| Crystal | System | Theory | VBM depth below vacuum [eV] | lab value |
|---|---|---|---|---|
| zinc blende ZnSe | (110)-oriented surface, 12.0-Å-thick slab | PBE0@PBE | 6.7 | ionisation energy = 6.82 eV ((110) face, photothreshold) |